Simulation summary

| Compound | Space group | Case | Method | Remark | Result |
|---|---|---|---|---|---|
| NbCuAl | I4mm | (100) surface, t_film = 4.3 Å | BEEF-vdW | - | DOS within ~0.2 eV of EF 0.543 states/eV per atom |
| SrAu2Cu | R-3m | (10-10) surface, t_film = 7.7 Å | r2SCAN+SOC | doubtful | DOS within ~0.2 eV of EF 0.297 states/eV per atom |
| Ta6Ru5Rh | - | (100) slab, ~12 Å thick ({110} of the parent tetragonal lattice), outermost Ru replaced by Co | r2SCAN | - | DOS within ~0.2 eV of EF 0.844 states/eV per atom |
| Mg4Pt2Ga3 | - | (100) slab, ~14 Å thick, indexed on the ordered crystal's axes, outermost Mg replaced by Al | HSE06 | - | DOS within ~0.2 eV of EF 0.275 states/eV per atom |
| Y6C2NTe3 | C2/m | (010) surface, 16.9 Å film | PBEsol | - | DOS within ~0.2 eV of EF 0.336 states/eV per atom |
| Au3InAl | P21/m | - | r2SCAN-L | - | DOS within ~0.2 eV of EF 0.281 states/eV per atom |
| NbW2 | P-3m1 | - | r2SCAN | - | DOS within ~0.2 eV of EF 0.417 states/eV per atom |
| Mg3LaY2Ir3 | Amm2 | (010) surface, 18.8 Å film | HSE12 | - | DOS within ~0.2 eV of EF 0.345 states/eV per atom |
| VNi2Al3 | P4/mmm | (110) surface, t_film = 3.9 Å | r2SCAN | - | DOS within ~0.2 eV of EF 0.671 states/eV per atom |
| Mn2AgAl3 | P4/mmm | (101) surface, t_film = 10.7 Å | MS-B86bl | - | DOS within ~0.2 eV of EF 0.487 states/eV per atom; near-EF spin polarization -17.88 %; largest atomic spin magnetic moment 3.836 Bohr magnetons |
| W2TiSiC4 | P3m1 | (11-20) surface, 6.4 Å film | PBEsol | doubtful: the cells may differ in a second way, such as a distortion that only some of them made, so their differences needn't come from the stated change | DOS within ~0.2 eV of EF 0.351 states/eV per atom |
| BaPt3 | R-3m | (10-10) surface, t_film = 7.9 Å | HSE06 | doubtful | DOS within ~0.2 eV of EF 0.455 states/eV per atom |